We ran r²SCAN+rVV10 on LiAcOI₂ (P4/nmm) and found that its calculated band gap is 3.71 eV. We ran r²SCAN on CoPtZn₂ (Fm3̄m) and found that its mean Bader basin volume (Co) is 11.9 Å³, its mean Bader basin volume (Pt) is 19.6 Å³ and its mean Bader basin volume (Zn) is 10.8 Å³. We ran r²SCAN on BaCu₅ZnP₂ (P4/mmm) (remark: metallic, and in good metals electrons carry most of the heat) and found that its bulk over shear modulus is 2.38, its longitudinal sound speed is 4.46 km/s, its transverse sound speed is 2.32 km/s, its mean sound speed is 2.59 km/s, its Debye temperature is 305 K and its minimum lattice thermal conductivity is 0.79 W/(m K). When Cu3SeS2 (Cmcm) is calculated with r²SCAN, the permittivity at 633 nm (ε1) is 5.5 and the permittivity at 633 nm (ε2) is 1.9. We ran r²SCAN on Hf6AlBi2 (P-62m) and found that its electrons per atom (filled shells, Hf 5d) is 3.1, its band centre from the Fermi level (filled shells, Hf 5d) is -1.83 eV, its electrons per atom (filled shells, Al 3p) is 2.4, its band centre from the Fermi level (filled shells, Al 3p) is -2.56 eV, its electrons per atom (filled shells, Bi 6s) is 1.5 and its band centre from the Fermi level (filled shells, Bi 6s) is -12.13 eV. We ran r²SCAN+rVV10 on PtSe₂ (Pbca) and found that its hole mass (along c) is 0.34 m_e, its hole mass (along b) is 1.2 m_e and its hole mass (along a) is 1.7 m_e. We ran r²SCAN+U on La₂MnCrO₆ (P1̄) and found that its distance to the next valence band of its spin is 0.02 eV. When Y₂ScAgO (P4/mmm) is calculated with r²SCAN, the mean interband ε2 from 800 to 2500 nm is 19. When Pb2I3Cl (P-3m1) is calculated with r²SCAN+rVV10, the electrons per atom (filled shells, Pb 6s) is 2.0, the band centre from the valence band top (filled shells, Pb 6s) is -6.81 eV, the electrons per atom (filled shells, Pb 6p) is 1.5, the electrons per atom (filled shells, I 5p) is 5.3, the band centre from the valence band top (filled shells, I 5p) is -1.48 eV and the electrons per atom (filled shells, Cl 3p) is 5.5. We ran r²SCAN on MgPtAu₂O₄ (P2/m) and found that its electron mass (along b) is 0.52 m_e, its electron mass (at 12° from [10−1]) is 0.71 m_e and its electron mass (at 21° from the normal to the bc plane) is 1.6 m_e. We ran r²SCAN on Ca₃MgCu₂ (C2/m) and found that its width of hyperbolic range is 0.00 eV and its mean interband ε2 from 800 to 2500 nm is 30. We ran HSE on C₂₀H₂₄N₂ (P1̄) and found that its calculated least direct gap is 3.57 eV and its calculated band gap with spin-orbit coupling is 3.58 eV.